K2Mn3V2O11C (space group P63/m, hexagonal) / r2SCAN+U shifted to the HSE06 gap / refractive index for 589 nm light polarised normal to the c axis 2.01 / refractive index along the c axis at 589 nm 2.02
InPt4Sc2Ge (space group Amm2, orthorhombic) / DFT (r2SCAN) / unscreened free-carrier plasma energy ħω_p 3.26 eV / minimum unscreened ħω_p over polarizations 2.30 eV / lowest-energy plasmon 12.40 eV / solar absorptance αs (opaque) 47 % / visible light transmission (VLT) through a 10 nm film 28 % / hyperbolic spectral bandwidth Δ(ħω) 0.10 eV
SnIn2Pd4Ba (space group R-3m, rhombohedral) / DFT (r2SCAN) / average volume per atom 22.1 Å3/atom
CaAuSn (space group Imm2) / DFT (r2SCAN) / G-modulus 33.8 GPa / E 86.0 GPa / Poisson's ratio σ 0.27 / density 8.20 g cm⁻³ / inverse volume compressibility 58.4 GPa / universal elastic anisotropy index 0.44
Rb5Fe3O6 (space group I-42d) / r2SCAN+U / bulk modulus divided by modulus of rigidity 3.16 / P-wave velocity VP 3.83 km/s / sound velocity vT (shear mode) 1.81 km/s / mean sound velocity vm 2.03 km/s / Debye temp. 224 K / minimum lattice thermal conductivity 0.57 W/(m·K)
Ce3ReN6 (space group Cmc21) / DFT (r2SCAN) / magnetization 0.076 T / spin polarization at the Fermi level 100 %
Ga2Ni2MgY (space group P-3m1, trigonal) / DFT (r2SCAN) / plasma frequency 5.09 eV / root mean square (RMS) electron velocity on the Fermi surface 5.11 ×10⁵ m/s / ρλ 10.7 ×10⁻¹⁶ Ω m² / minimum plasma frequency 3.47 eV / Drude plasma energy (maximum over directions) 5.73 eV / ρ × λ (best axis) 9.04 ×10⁻¹⁶ Ω m²
ZnK2SbH (space group P21/m, monoclinic) / r2SCAN+rVV10 / electron effective mass at 2° from the c axis 0.55 m_e / me* along b 0.61 m_e / me* at 2° from the (100) plane normal 2.1 m_e
Fe9W2Zr (space group R-3m, rhombohedral) / DFT (r2SCAN) / ρλ figure of merit along the worst transport axis 20.6 ×10⁻¹⁶ Ω m² / transport spin polarisation 19 %
InPtTe4 (space group C2/m, monoclinic) / r2SCAN+rVV10 / hyperbolic spectral bandwidth Δ(ħω) 0.00 eV / absorptive part ε2 of the interband dielectric function averaged from 800 to 2500 nm 30
RbInS2O8 (space group C2/m, monoclinic) / r2SCAN + SOC / r2SCAN gap with SOC 4.82 eV
ThAg3I2Br6 (space group C2/m, monoclinic) / r2SCAN+rVV10 / Ag 4d partial density of states at the Fermi level per eV per Ag atom 0.62 / Th 6d partial density of states at the Fermi level per eV per Th atom 0.12 / Th 5f partial density of states at the Fermi level per eV per Th atom 0.065 / I 5p partial density of states at the Fermi level per eV per I atom 1.50 / Br 4p partial density of states at the Fermi level per eV per Br atom 0.29